First-principles data

RbLiZnH<sub>4</sub> [P2<sub>1</sub>/m, #11] by r2SCAN => magnitude of e²qQ/h at the Li site 0.052 MHz, highest-frequency Li NQR line 0.030 MHz, V<sub>zz</sub>(Zn) -3.10 ×10²¹ V/m², asymmetry parameter of the electric field gradient at Zn 0.98, magnitude of e²qQ/h at the Zn site 9.15 MHz, highest-frequency Zn NQR line 2.43 MHz
CaInN [P4/nmm, #129] by r2SCAN => In–N nearest-neighbor distance 2.07 Å, Ca–N nearest-neighbor distance 2.36 Å
CrPd<sub>12</sub>Pt<sub>3</sub> [P4/mmm, #123] by r2SCAN => ρλ figure of merit along the worst transport axis 8.94 ×10⁻¹⁶ Ω m², spin polarization P of the electric current -21 %
cubic SrNbO<sub>3</sub> by r2SCAN => G 90.0 GPa, Young's modulus (Y) 233 GPa, lateral contraction ratio ν 0.30, theoretical density 5.76 g/cm³, bulk modulus of elasticity 190 GPa, A^U 0.67
U<sub>2</sub>ScB<sub>6</sub>C<sub>3</sub> [P6/mmm, #191] by r2SCAN => D(E<sub>F</sub>) 0.42 per eV per atom
TlCuTe [P-6m2, #187] by r2SCAN+rVV10 => average Bader volume of Tl 30.8 Å³, average Bader volume of Cu 17.5 Å³, average Bader volume of Te 33.4 Å³
BaScBi [I4/mmm, #139] by r2SCAN+rVV10 => net magnetic moment μ 0.31 Bohr magnetons per atom
CoNi<sub>2</sub>Ir [I-4m2, #119] by r2SCAN => incompressibility 239 GPa
ScHfZnGa [F-43m, #216] by r2SCAN => Sc 3d projected DOS at the Fermi level (states/eV per Sc atom) 0.59, Hf 5d projected DOS at the Fermi level (states/eV per Hf atom) 0.80, Zn 3d projected DOS at the Fermi level (states/eV per Zn atom) 0.009, Ga 4s projected DOS at the Fermi level (states/eV per Ga atom) 0.027, Ga 4p projected DOS at the Fermi level (states/eV per Ga atom) 0.067
La<sub>2</sub>RhGa<sub>5</sub> [Cmcm, #63] by r2SCAN => σ<sub>abs</sub>/V for a small spherical nanoparticle in water at λ = 400–700 nm 12 μm²/μm³, σ<sub>abs</sub>/V for a small spherical nanoparticle in water at λ = 700–1350 nm 4.0 μm²/μm³
Rb<sub>2</sub>BaP<sub>4</sub>O<sub>12</sub> [I-4, #82] by r2SCAN => Rb 4p PDOS per atom integrated over occupied states 6.0, DOS-weighted average of E − E<sub>VBM</sub> over occupied Rb 4p states -7.94 eV, Ba 5p PDOS per atom integrated over occupied states 5.9, DOS-weighted average of E − E<sub>VBM</sub> over occupied Ba 5p states -9.16 eV, P 3p PDOS per atom integrated over occupied states 1.2, DOS-weighted average of E − E<sub>VBM</sub> over occupied P 3p states -5.01 eV
Tb<sub>2</sub>MgPd<sub>2</sub> [P4/mbm, #127] by r2SCAN => wavelength of the reflectance dip 440 nm, reflectance at the dip 47 %